First-principles data

| Crystal | System | Theory | Remark | Result |
|---|---|---|---|---|
| reaction Hf(NH2)Cp2Cl* → HfCp2(NH)Cl* + H* on Hf/N-terminated HfN(100) | - | r2SCAN+rVV10//rev-vdW-DF2 | this method puts whole depositions too far uphill | reaction energy (each species adsorbed separately) -0.06 eV |
| the reaction SiH2SiH2* → 2 SiH2* on Si-terminated Mo3Si(110) precovered with 17.7 F per nm² | 1.35 nm² cell | r2SCAN+rVV10//rev-vdW-DF2 | not checked against measurements; the surface itself rearranges; only a state on top of the layer, and a chemisorbed one may have been missed; the layer rearranges into a higher form than its reference, and a lower one may exist; an adsorbed state may be short-lived | reaction energy (each species adsorbed separately) 0.60 eV |
| bare surface of noncrystalline InGaZnO$_4$ | etch step COF2(g) → COF (on 1 Ga and 1 O) + F (on 2 Zn), with the surface's O-Ga and In-O formed (COF2 breaking its C-F bond), A$_{cell}$ = 1.16 nm² | HSE06-D3(BJ)//r2SCAN+rVV10 | not checked against measurements; one patch of a glass that a learned potential made | reaction energy (from the separated reactants to the product) -1.68 eV |
| AlHCl$_2$_ads → AlHCl_ads + Cl_ads on aluminum-terminated Ni$_2$Al$_3$(10$\bar{1}$1) | - | r2SCAN+rVV10//rev-vdW-DF2 | this method puts whole depositions too far uphill | reaction energy (each species adsorbed separately) -0.12 eV |
| β-Si$_3$N$_4$(0001) (NH$_2$: 6.0 nm⁻², NH: 6.0 nm⁻²) | etch step (*N)2(*NH)Ti(NH2) + HF(g) → (*N)2(*NH)TiF + NH3(g) (HF replacing NH2; Ti in place of the reacting Si atom), A$_{cell}$ = 1.50 nm² | HSE06-D3(BJ)//r2SCAN+rVV10 with a ωB97M-V cluster correction | not checked against measurements | reaction energy (from the separated reactants to the separated products) -1.29 eV; reaction energy (from the separated reactants to the adsorbed products, before desorption) -1.50 eV; desorption energy of the gaseous product 0.21 eV |
| amorphous La$_2$Si$_2$O$_7$ network | reaction La-O + CH3OH → La-OCH3 + H-O of one molecule with one La-O bond, one site picked for a low TS, d(La–O) = 2.36 Å, CN(attacked La) = 6 O, CN(leaving O) = 1 Si + 2 La, angles to the bond at O = 101°, 165° | r2SCAN on r2SCAN+rVV10 geometries | the same calculation in r2SCAN+rVV10 missed its lab check on reaction energies; a learned potential made the glass; other bonds change too; the search is unsure in glasses with a metal | reaction energy (from the free gas and the empty glass, negative if favourable) -0.22 eV |
| a-Si:H supercell of composition H$_{12}$Si$_{108}$ (hydrogen atomic fraction 10%) | reaction Si-H + HCl → Si-Cl + H2 of one molecule with one Si-H bond, lowest obtained in a survey of bonds of the same type | rev-vdW-DF2 on r2SCAN+rVV10 geometries | the same calculation in r2SCAN+rVV10 missed its lab check on reaction energies; a learned potential made the glass; some cells of the glass have a lower form | reaction energy (from the free gas and the empty glass, with the by-product removed to the gas, negative if favourable) -0.94 eV |
| bare wurtzite ZnO(10-10) | etch step *OH + *OH → *O + H2O(g) (H2O forming from OH and a neighbouring OH; once the site has reacted with 2 HBr), 1.34 nm² cell | rev-vdW-DF2//r2SCAN+rVV10 | not checked against measurements; the initial surface may have a lower form | reaction energy (to the separated products) 2.02 eV; reaction energy (to the adsorbed products, before desorption) 1.13 eV |
| CH$_2$CCHCC_ads → CHCCHCC_ads + H_ads on aluminum-terminated NiAl(100) | - | optB88-vdW//rev-vdW-DF2 | not checked against measurements | reaction energy (each species adsorbed separately) -0.39 eV |
| the reaction NH3* → NH2* + H* on Sc/Si-terminated ScSi(010) (axes c < a < b) | - | RPBE//rev-vdW-DF2 | not checked against measurements | reaction energy (each species adsorbed separately) -0.67 eV |
| reaction HI* → H* + I* on Mo(110) precovered with 2.3 (Cp) per nm² | slab cell with a surface area of 1.75 nm² | r2SCAN+rVV10//rev-vdW-DF2 | not checked against measurements | reaction energy (each species adsorbed separately) -2.82 eV |
| surface-fluorinated α-Al$_2$O$_3$(0001), 15.3 F nm⁻² | ligand transfer F* + TiCl4 → Cl* + TiFCl3, which hands Cl to a top Al atom (originally bonded to 3 O and 3 F; already with 2 Cl in place of as many F), 1.37 nm² slab cell | rev-vdW-DF2//r2SCAN+rVV10 | not checked against measurements; a surface atom is also pulled from its site | reaction energy (from the separated reactants to the adsorbed products, before desorption) 0.63 eV |
| a-Si$_2$N$_2$O (1.7 NH$_2$ nm⁻², 3.4 OH nm⁻², 3.4 NH nm⁻²) | etch step (*NH)2(*O)Si(OH) + HF(g) + HF(g) → (*NH)2SiF(OH) + *OH + HF(g) (HF breaking the Si-O back bond, with a second HF as the proton's relay), at the Si atom initially bonded to two O (1.62, 1.66 Å) and two N (1.70, 1.73 Å), 1.66 Å bond cleaved, 1.18 nm² surface cell | r2SCAN+rVV10 | not checked against measurements; its edge-sharing tetrahedra may be unusually reactive; one patch of a glass that a learned potential made; one site of one small amorphous model; the surface is metastable, as it has a lower form | reaction energy (from the separated reactants to the separated products) -0.79 eV; reaction energy (from the separated reactants to the adsorbed products, before desorption) -1.17 eV; desorption energy of the gaseous product 0.38 eV |
| amorphous SiO_x (x = 1.5) in a supercell of composition Si$_{44}$O$_{66}$ | reaction Si-O + H2 → Si-H + H-O of one molecule with one Si-O bond, for a single 1.66 Å bond selected for its low transition-state energy, attacked Si coordinated by 2 O and 2 Si, leaving O by 2 Si, Si–O–Si angle 147° | r2SCAN on r2SCAN+rVV10 geometries | the same calculation in r2SCAN+rVV10 missed its lab check on reaction energies; the glass is a bond-switching model | reaction energy (from the free gas and the empty glass, negative if favourable) 1.09 eV |
| Si(111) terminated with one F per outermost Si atom | etch step (*Si)SiF3 + Cl(g) → *Si• + SiClF3(g) (Cl• breaking the last Si-Si back bond; once the site has reacted with 2 F2), 1.15 nm² slab cell | rev-vdW-DF2//r2SCAN+rVV10 | not checked against measurements; an adsorbed atom starts beneath the surface; its electronic state is in doubt; without the halogen atom's spin-orbit coupling | reaction energy (from the separated reactants to the adsorbed products, before desorption) -3.13 eV |
| reaction Hf(CH3)(Cp)* → Hf(Cp)* + CH3* on Si-terminated HfSi(210) (axes b < c < a) | - | optB88-vdW//rev-vdW-DF2 | this method puts whole depositions too far uphill | reaction energy (each species adsorbed separately) 1.06 eV |
| hydroxylated bixbyite Y2O3(111), with 3.1 bridging OH per nm² | etch step *Y + *OH + HF(g) + HF(g) → *Y-F + HF(g) + H2O(g) (HF turning OH into H2O, with a second HF as the proton's relay), 1.94 nm² cell | r2SCAN+rVV10 | not checked against measurements; the product is barely a minimum | reaction energy (from the separated reactants to the adsorbed products, before desorption) -2.52 eV; desorption energy of both gaseous products 1.88 eV |
| CH$_2$CH* fragmentation step giving CH$_2$* + CH* on a RuAl(110) slab with an Al/Ru mixed termination | - | RPBE//rev-vdW-DF2 | not checked against measurements | reaction energy (each species adsorbed separately) -0.11 eV |
| Si$_{22}$C$_{22}$O$_{33}$H$_{66}$ model of organosilicate glass (SiCOH) with a methyl-to-silicon ratio of 1 | reaction Si-CH3 + H2S → Si-SH + CH4 of one molecule with one Si-CH3 bond, for one 1.84 Å Si–C bond selected for low transition-state energy, attacked Si coordinated by 3 O and 1 C, leaving C by 3 H and 1 Si, at 111°, 111° and 112° to the breaking bond | r2SCAN on r2SCAN+rVV10 geometries | the same calculation in r2SCAN+rVV10 missed its lab check on reaction energies; the glass is a bond-switching model | reaction energy (from the free gas and the empty glass, with the by-product removed to the gas, negative if favourable) -0.65 eV |
| elementary step HCl* + O* ⟶ OH* + Cl* on O-precovered Ru(0001) at 9.8 O per nm² | slab cell with a surface area of 1.02 nm² | RPBE//rev-vdW-DF2 | not checked against measurements | reaction energy (each species adsorbed separately) -0.53 eV |
| Langmuir–Hinshelwood step cyclo[C(CH$_3$)CCCHCH(O)](a) + O(a) → cyclo[C(CH$_2$)CCCHCH(O)](a) + OH(a) over Ir(100) | - | optB88-vdW//rev-vdW-DF2 | not checked against measurements | reaction energy (each species adsorbed separately) -0.02 eV |
| the reaction SiH3CH3* → SiH2CH3* + H* on Si-terminated NiSi2(111) precovered with 9.5 Cl per nm² | 1.15 nm² cell | r2SCAN+rVV10//rev-vdW-DF2 | not checked against measurements; the surface itself rearranges; the layer rearranges into a higher form than its reference, and a lower one may exist | reaction energy (each species adsorbed separately) 0.60 eV |
| the reaction CCHCHCHC* → CCHCHCC* + H* on Al-terminated D023-ZrAl3(110) | - | rev-vdW-DF2 | not checked against measurements | reaction energy (each species adsorbed separately) 0.20 eV |
| MoI$_4$* + H* → MoI$_3$* + HI* on the Si-terminated (10$\bar{1}$1) surface of hexagonal MoSi$_2$ | - | rev-vdW-DF2 | this method puts whole depositions too far uphill; the surface itself rearranges | reaction energy (each species adsorbed separately) 1.15 eV |
| reaction Al(iPr-amd)Cl2* → Al(iPr-amd)Cl* + Cl* on Al/Cu-terminated θ-CuAl2(101) | iPr-amd: N,N'-diisopropylacetamidinate | RPBE//rev-vdW-DF2 | this method puts whole depositions too far uphill | reaction energy (each species adsorbed separately) -0.36 eV |
| bare GaN(10-10) | etch step F2(g) → 2 F (each on 1 Ga) (F2 breaking its F-F bond), 0.99 nm² cell | rev-vdW-DF2//r2SCAN+rVV10 | not checked against measurements | reaction energy (from the separated reactants to the product) -5.18 eV |
| α-AlF$_3$(01$\bar{1}$2), five-coordinated site | ligand transfer F* + TiCl4 → Cl* + TiFCl3, which hands Cl to a top Al atom (originally bonded to 5 F; already with 2 Cl in place of as many F), 1.92 nm² slab cell | RPBE//r2SCAN+rVV10 | not checked against measurements; other bonds change too; the ligand ends on another atom | reaction energy (from the separated reactants to the separated products) -0.06 eV |
| phosphosilicate glass (PSG) with P:Si = 1:8 (Si$_{32}$P$_4$O$_{74}$ model) | reaction P=O + HCl → P(Cl)-OH of one molecule with one P=O bond, one reaction site chosen for a low transition state: 1.45 Å double bond, attacked P 4-fold coordinated by O, doubly bonded O coordinated to 1 P | r2SCAN on r2SCAN+rVV10 geometries | the same calculation in r2SCAN+rVV10 missed its lab check on reaction energies; the glass is a bond-switching model | reaction energy (from the free gas and the empty glass, negative if favourable) 0.97 eV |
| *CHCHCHCHC → *CHCHCH + *CHC on the Si-terminated (110) facet of Mo$_5$Si$_3$ | - | rev-vdW-DF2 | not checked against measurements | reaction energy (each species adsorbed separately) 0.24 eV |
| elementary step CCHCHO* + * → CCHCO* + H* on Pt(111) | - | RPBE//rev-vdW-DF2 | not checked against measurements | reaction energy (each species adsorbed separately) -0.38 eV |
| Si$_{30}$B$_8$O$_{72}$ glass (a borosilicate with cation ratio B:Si = 4:15) | reaction Si-O + H2 → Si-H + H-O of one molecule with one Si-O bond, attack at the Si of one SiO4 unit, 1.63 Å bond taken as typical, leaving O shared by 2 Si with a bridging angle of 124° | r2SCAN on r2SCAN+rVV10 geometries | the same calculation in r2SCAN+rVV10 missed its lab check on reaction energies; the glass is a bond-switching model | reaction energy (from the free gas and the empty glass, negative if favourable) 1.46 eV |
| otherwise adsorbate-free Si(001)(2×1) whose topmost atomic layer is Ge | reaction CH2* → CH* + H* (decomposition of an adsorbed fragment; the group's H moves to a surface Ge atom that is three or more bonds from its site) bridging neighbouring atoms of two dimers in one row (Ge and Ge), A$_{cell}$ = 2.36 nm² | RPBE//r2SCAN+rVV10 | not checked against measurements; a state with two lone dangling bonds may have a lower, spin-polarized form; the surface rearranged as it relaxed | reaction energy 1.69 eV |